First-principles data

Crystal	Space group	Method	Remark	Result
CrPd9Ga2	P4/mmm	r2SCAN	metallic, and in good metals electrons carry most of the heat	bulk modulus divided by modulus of rigidity 3.45; longitudinal elastic wave velocity (v_l) 4.70 km/s; transverse sound velocity 2.15 km/s; Debye sound velocity v_D 2.42 km/s; Debye temperature 295 K; minimum lattice thermal conductivity κ_min 0.84 W/m·K
Ce2Rh3Si5	Ibam	r2SCAN	-	mean atomic volume 17 Å3/atom
Ca3Fe2Ge4	C2/m	r2SCAN	-	bulk modulus K 60 GPa
ZnAlBS4	I-4	r2SCAN	-	distance to the convex hull 28 meV per atom; energy of cohesion 4.19 eV per atom; crystallographic density D_x 2.93 g cm⁻³